## LuInAl2O6 (Cm)
PBEsol results
mean bond length between the Lu site and its 6 nearest neighbours: 2.189 Å

## LuScIn2N4 (Cm, monoclinic)
r2SCAN results
mean bond length between the Lu site and its 6 nearest neighbours: 2.345 Å

## Ga3LuO6 (Cm)
PBEsol results
mean bond length between the Lu site and its 6 nearest neighbours: 2.167 Å

## LuIn2AlO6 (R3, rhombohedral)
PBEsol results
remark: doubtful
mean bond length between the Lu site and its 6 nearest neighbours: 2.223 Å

## lutetium orthoniobate (P2/c, monoclinic)
PBEsol results
mean bond length between the Lu site and its 6 nearest neighbours: 2.283 Å